Computed values

formula & case & theory & remark & result \\
\hline
germanium monolayer on silicon (001)-(2×1), hydrogen-passivated away from the reaction site & reaction SiH2* → Si* + H2(g) (elimination from an adsorbed fragment; the group's H leaves with one of its own H atoms) bridging neighbouring atoms of two dimers in one row (Ge and Ge), 2.36 nm² simulation cell & transition-state theory on ωB97M-V//r²SCAN+rVV10 & not checked against measurements & log10 of the rate constant in s⁻¹ at 400 °C -1.7; log10 of the rate constant in s⁻¹ at 600 °C 1.8; log10 of the rate constant in s⁻¹ at 800 °C 4.0; log10 of the rate constant in s⁻¹ at 1000 °C 5.6 \\
low-cristobalite SiO$_2$(101) with 4.9 single silanol groups per square nanometre & reaction O-SiH(NMe2)2* → O-SiH2(NMe2)* + MeN=CH2 (β-hydride elimination; following O-H* + SiH(NMe2)3 → O-SiH(NMe2)2* + HNMe2; the grafted Si is bonded to one O of the surface), 1.63 nm² simulation cell & transition-state theory on ωB97M-V//r²SCAN+rVV10 & not checked against measurements; a lower path may exist & log10 of the rate constant in s⁻¹ at 100 °C -30.2; log10 of the rate constant in s⁻¹ at 200 °C -21.2; log10 of the rate constant in s⁻¹ at 300 °C -15.4; log10 of the rate constant in s⁻¹ at 400 °C -11.2 \\